Computed values

Compound & Theory & Transistor threshold voltage V$_{TH}$ [V] & log₁₀ of the gate current density J$_{g}$ [A/cm²] & Channel charge density [10¹²/cm²] & EWF [eV] \\
\hline
high-k/metal gate stack of TiN, 1.8 nm HfO$_{2}$ and 0.5 nm interfacial SiO$_{2}$ whose cap plane contains 1 Y, oxygen plane 3 N and contact plane 4 W & VASP (PBE) & 0.303 & -2.69 & 7.24 & 4.50 \\